HSE06+D3(BJ) gives SnTiSe₄ (C2/m) a calculated E_gap of 0.00 eV. LDA predicts that h-Al₂Ti (+6.75% shear, axes [100] and [001]) has a DOS within ~0.2 eV of E_F of 0.434 states/eV per atom, a total energy per atom referenced to zero strain of 23.06 meV per atom and a τ_shear of 7.280 GPa. evGW0@PBEsol gives HgAgLiSiSe₃Te (P1) a calculated E_gap of 1.30 eV. PBEsol+D3 predicts that K₄H₂ClBr (P2/m) ((001)-plane biaxial strain: -1.5%) (remark: without LO-TO splitting) has a top zone-centre optical mode of 631 cm-1.